Calculated properties

Formula	Theory	d(Ta-I) for the reacting bond of reactant 1 [angstrom]	Mayer bond order of the reacting Ta-I bond in the first reactant	Hirshfeld partial charge on the Ta atom of the first reactant [e]	d(H–F) of the reacting bond in the second reactant [angstrom]	Mayer's bond order for the reacting hydrogen-fluorine bond in the second-listed reactant
protonolysis reaction TaFI4(g) + HF(g) → TaF2I3(g) + HI(g)	ωB97X-D3(BJ)	2.65	1.26	0.44	0.93	0.97